DFT results

formula	symmetry	case	theory	remark	equilibrium Ea for Ni-vacancy-assisted diffusion from the ground-state site, Ni-rich [eV]	equilibrium activation energy for diffusion by the Ni vacancy mechanism, relative to its most stable site (Si-rich limit) [eV]
nickel silicide (Ni₃Si)	Pm3̄m, no. 221	indium impurity atoms dissolved, rich limits set by the pure elements or spontaneous vacancies, ignoring other compounds	PBEsol on r2SCAN geometries	the same calculation in r2SCAN missed its lab check; this route is in doubt	4.28	1.74